Simulation summary

TiWAl (#107) was studied in HSE06 hybrid DFT, where its density of states N(E) averaged over approximately E_F ± 0.2 eV equals 0.689 states/eV per atom, its Fermi-surface average of v_F equals 3.594 10⁵ m/s, its polycrystalline shear modulus in the Voigt-Reuss-Hill approximation equals 66.77 GPa, its Young's modulus (Voigt–Reuss–Hill average) equals 177.5 GPa, its elastic constant C11 equals 225.2 GPa and its elastic constant C12 equals 199.0 GPa.

lead dioxide (#12) (uniaxially strained by +3% along [010]) was studied in r2SCAN-L, where its density of states N(E) averaged over approximately E_F ± 0.2 eV equals 0.192 states/eV per atom.

L12 MnNi3 (Pm-3m) (+1% uniaxial strain along [001]) was studied in HSE06 hybrid DFT, where its density of states N(E) averaged over approximately E_F ± 0.2 eV equals 0.309 states/eV per atom, its spin polarisation near the Fermi level equals -22.72 %, its maximum local spin moment equals 3.948 Bohr magnetons, its E_strained − E_unstrained equals 0.260 meV atom⁻¹ and its uniaxial stress (tension positive) equals 0.820 GPa. Measurements on unstrained MnNi3 (Pm-3m) find an ordered moment of 3.18 μB (powder, for Mn, ordered, W = 0.905, neutron diffraction).

SrLaAu₂P₂ (#164) (uniaxially strained by -2.4% along [112̄0]) was studied in DFT-LDA, where its density of states N(E) averaged over approximately E_F ± 0.2 eV equals 0.366 states/eV per atom.

Within WC, MnNiIrSn (#47) is found to have a density of states N(E) averaged over approximately E_F ± 0.2 eV of 0.507 states/eV per atom, a Fermi-surface average of v_F of 3.484 10⁵ m/s, a spin polarisation near the Fermi level of -36.54 % and a maximum local spin moment of 3.437 Bohr magnetons.

L12 NbRh₃ (-2% (111) biaxial strain) was studied in r2SCAN+SOC, where its density of states N(E) averaged over approximately E_F ± 0.2 eV equals 0.506 states/eV per atom, its Fermi-surface average of v_F equals 5.632 10⁵ m/s, its E_strained − E_unstrained equals 23.08 meV atom⁻¹ and its mean in-plane normal stress in the tension-positive convention equals -13.40 GPa.

Within r2SCAN meta-GGA, GaBi (Fm-3m) is found to have a density of states N(E) averaged over approximately E_F ± 0.2 eV of 0.558 states/eV per atom and a Fermi-surface average of v_F of 12.45 10⁵ m/s.

Within TPSS, RuPdCuGa (#47) is found to have a density of states N(E) averaged over approximately E_F ± 0.2 eV of 0.793 states/eV per atom and a Fermi-surface average of v_F of 2.935 10⁵ m/s.

YZnIn5 (P4/mmm) was studied in HSE06 hybrid DFT, where its density of states N(E) averaged over approximately E_F ± 0.2 eV equals 0.329 states/eV per atom.

Within DFT (PBEsol), La₂ZnO₂ (#139) is found to have a density of states N(E) averaged over approximately E_F ± 0.2 eV of 0.581 states/eV per atom, a polycrystalline shear modulus in the Voigt-Reuss-Hill approximation of 22.06 GPa, a Young's modulus (Voigt–Reuss–Hill average) of 58.60 GPa, an elastic constant C11 of 112.7 GPa, an elastic constant C12 of 38.96 GPa and an elastic constant C13 of 35.99 GPa.

NiCuAl (#63) ((010) biaxial strain, ε_∥ = +2.4%, ε_⊥ = 0) was studied in DFT (PBEsol), where its density of states N(E) averaged over approximately E_F ± 0.2 eV equals 0.310 states/eV per atom, its E_strained − E_unstrained equals 15.35 meV atom⁻¹ and its mean in-plane normal stress in the tension-positive convention equals 8.252 GPa.

Within HSE06 hybrid DFT, AlB2-type ZrB2 (P6/mmm) (+4.5% shear strain between [0001] and [1-100]) is found to have a density of states N(E) averaged over approximately E_F ± 0.2 eV of 0.084 states/eV per atom, an E_strained − E_unstrained of 17.75 meV atom⁻¹ and a τ of 12.41 GPa.

Within HSE06 hybrid DFT, PdCu₂Sn₂ (#187) is found to have a density of states N(E) averaged over approximately E_F ± 0.2 eV of 0.213 states/eV per atom.

Within r2SCAN meta-GGA, CaYIr₄ (#216) (+2% (001) biaxial strain) is found to have a density of states N(E) averaged over approximately E_F ± 0.2 eV of 0.863 states/eV per atom, an E_strained − E_unstrained of 10.87 meV atom⁻¹ and a mean in-plane normal stress in the tension-positive convention of 4.828 GPa.

aluminum monotelluride (#216) was studied in DFT-LDA, where its density of states N(E) averaged over approximately E_F ± 0.2 eV equals 1.103 states/eV per atom, its Fermi-surface average of v_F equals 4.818 10⁵ m/s and its ΔE relative to R3m equals 458.5 meV atom⁻¹.

Within PBEsol+D3(BJ), ordered Ga₀.₂₅Al₀.₇₅ (#65) is found to have a density of states N(E) averaged over approximately E_F ± 0.2 eV of 0.381 states/eV per atom.

Cu₃C (#182) was studied in LDA (VWN), where its density of states N(E) averaged over approximately E_F ± 0.2 eV equals 0.669 states/eV per atom.

Mg₃Ir₂RhSi₃ (#189) was studied in HSE12s+SOC, where its density of states N(E) averaged over approximately E_F ± 0.2 eV equals 0.332 states/eV per atom.

Hf₃Al₂B₄ (#155) (uniaxially strained by -1.6% along [11̄00]) was studied in HSE06 hybrid DFT, where its density of states N(E) averaged over approximately E_F ± 0.2 eV equals 0.109 states/eV per atom, its E_strained − E_unstrained equals 3.102 meV atom⁻¹ and its uniaxial stress (tension positive) equals -5.116 GPa.

Within r2SCAN meta-GGA, Ti₃B₄ (#71) is found to have a density of states N(E) averaged over approximately E_F ± 0.2 eV of 0.311 states/eV per atom.

Within DFT (PBEsol), CuGaGe (F-43m) is found to have a density of states N(E) averaged over approximately E_F ± 0.2 eV of 0.330 states/eV per atom, a Fermi-surface average of v_F of 10.94 10⁵ m/s, a polycrystalline shear modulus in the Voigt-Reuss-Hill approximation of 25.67 GPa, a Young's modulus (Voigt–Reuss–Hill average) of 70.60 GPa, an elastic constant C11 of 120.3 GPa and an elastic constant C12 of 81.02 GPa.

divanadium carbide (#162) was studied in AM05, where its density of states N(E) averaged over approximately E_F ± 0.2 eV equals 0.535 states/eV per atom.

MgRhCuZn (Pmmm) was studied in DFT (PBEsol), where its density of states N(E) averaged over approximately E_F ± 0.2 eV equals 0.276 states/eV per atom, its Fermi-surface average of v_F equals 6.637 10⁵ m/s, its polycrystalline shear modulus in the Voigt-Reuss-Hill approximation equals 60.01 GPa, its Young's modulus (Voigt–Reuss–Hill average) equals 156.7 GPa, its ħω_p (directional average) equals 5.552 eV and its direction-averaged ρλ equals 12.47 10⁻¹⁶ Ω m².

Within r2SCAN meta-GGA, CaIr₂SiGe (#107) (-1% (100) biaxial strain) is found to have a density of states N(E) averaged over approximately E_F ± 0.2 eV of 0.254 states/eV per atom, an E_strained − E_unstrained of 2.905 meV atom⁻¹ and a mean in-plane normal stress in the tension-positive convention of -2.767 GPa.

Within WC, bismuth oxytelluride (#139) (uniaxially strained by +3% along [001]) is found to have a density of states N(E) averaged over approximately E_F ± 0.2 eV of 0.082 states/eV per atom.

RuIr₇ (#225) was studied in optB88-vdW, where its density of states N(E) averaged over approximately E_F ± 0.2 eV equals 0.871 states/eV per atom.

Within WC, Ti3TaZn2 (P-3m1) is found to have a density of states N(E) averaged over approximately E_F ± 0.2 eV of 1.252 states/eV per atom.

Within r2SCAN meta-GGA, ZrTiOSe (#187) is found to have a density of states N(E) averaged over approximately E_F ± 0.2 eV of 0.649 states/eV per atom.

Within AM05, Ba₂Sr₃Pd (#71) (-0.8% (001) biaxial strain) is found to have a density of states N(E) averaged over approximately E_F ± 0.2 eV of 0.972 states/eV per atom.

Within rev-vdW-DF2, InAl₄N₄Sb (#160) is found to have a density of states N(E) averaged over approximately E_F ± 0.2 eV of 0.134 states/eV per atom.

Within WC, CdPdAu₆ (#139) is found to have a density of states N(E) averaged over approximately E_F ± 0.2 eV of 0.340 states/eV per atom.

Ti₂GaN (#166) (sheared by +1.5% between the [11̄00] and [0001] axes) was studied in HSE06 hybrid DFT, where its density of states N(E) averaged over approximately E_F ± 0.2 eV equals 0.290 states/eV per atom, its Fermi-surface average of v_F equals 4.327 10⁵ m/s, its E_strained − E_unstrained equals 0.927 meV atom⁻¹ and its τ equals 1.548 GPa.